DFT results

- Fe2NiAl3 (P4/mmm), Ga substituting for Al (next to 6 Al, 4 Fe and 4 Ni), 1 in 12: MACE-MPA-0 (machine-learned potential) substitution energy 0.54 eV
- KLaTi$_{2}$O$_{6}$ (P4/mmm), Sb replacing Ti (Sb$_\text{Ti}$), 1 in every 8 substituted: PET-OMat-S+D3(BJ) (machine-learned potential) substitution energy 5.37 eV
- Ti$_{6}$Ir$_{7}$Al$_{16}$ (Fm$\bar{3}$m), As replacing Al (As$_\text{Al}$) (13-fold site), 1 in every 16 substituted: DFT-PBEsol substitution energy 1.26 eV
- SrSi2-type barium disilicide, Bi replacing Si (Bi$_\text{Si}$), 1 in every 32 substituted: DFT-PBEsol substitution energy 0.62 eV
- W$_{2}$MoAl (Ama2), vanadium replacing Mo, 1 in every 8 substituted: hybrid DFT (HSE06) substitution energy -0.29 eV
- TiCu3Al2 (P63/mmc), In substituting for Al, 1 in 12: DFT (r2SCAN) substitution energy 0.85 eV
- Sn3Ge2Si7 (P3m1), Pb substituting for Sn (site 3 of 3), 1 in 9: SCAN+rVV10 (remark: doubtful: it includes the strain energy of another functional's geometry) substitution energy 0.59 eV
- CuCo$_{3}$Ni$_{2}$S$_{8}$ (R3m), Cd replacing Ni (Cd$_\text{Ni}$) (4-fold site), 1 in every 4 substituted: PET-OMat-S (machine-learned potential) substitution energy 0.48 eV
- LaPd$_{4}$Se$_{2}$ (P4$_{2}$/mnm), Cl replacing Se (Cl$_\text{Se}$), 1 in every 8 substituted: DFT-PBEsol substitution energy 0.91 eV
- ordered Mg$_{2}$PdGa$_{0.5}$Al$_{0.5}$ (P$\bar{6}$m2), Au replacing Pd (Au$_\text{Pd}$) (next to 3 Al and 8 Mg), 1 in every 8 substituted: DFT-PBEsol (remark: doubtful) substitution energy 0.30 eV
- Y$_{3}$TiFe$_{8}$ (Cm), Zn replacing Fe (Zn$_\text{Fe}$) (site 2 of 4), 1 in every 24 substituted: PET-OMat-S (machine-learned potential) substitution energy -0.12 eV
- Ta$_{2}$NbW$_{3}$C$_{6}$ (Cm), Mo replacing W (Mo$_\text{W}$) (site 2 of 3), 1 in every 6 substituted: DFT-PBEsol substitution energy -0.02 eV